First-principles data

Within r²SCAN, the Ta_Hf–Si_Hf center in ferroelectric orthorhombic HfO2 (remark: some electrons of Si_Hf–Ta_Hf(-4) may be the host's own; the host may rearrange around Si_Hf–Ta_Hf(-4)) is found to have a metastable (3-/4-) CTL above the VBM of 4.56 eV and a metastable (4-/5-) CTL above the VBM of 4.82 eV.